compound & space group & system & functional & largest atomic spin magnetic moment [μB] \\
\hline
KIrF6 & R-3m & - & HISS & 1.191 \\
Mn2CdBr6 & P-31m, no. 162 & two-dimensional crystal, 2-layer-thick film & LDA & 4.271 \\